- amorphous In-Ga-Zn oxide (In:Ga:Zn = 5:1:3), O vacancy holding one H (charge 0; as H on metal; the missing O was bonded to 1 Ga and 2 Zn; nearest metals Zn at 1.6 Å, Zn at 2.0 Å, Ga at 2.3 Å, In at 3.1 Å and Ga at 3.4 Å): r2SCAN meta-GGA (remark: not checked against measurements; a learned potential made the glass; it may ionize in a larger cell; this form is never the stable one in HSE06) standard deviation of the full EPR spectrum due to In, Ga and H hyperfine splittings 66.9 mT, standard deviation of the full EPR spectrum due to In, Ga and H hyperfine splittings excluding the largest-contributing nucleus 43.9 mT, spin participation ratio (as a fraction of a cell of about 170 atoms) 0.064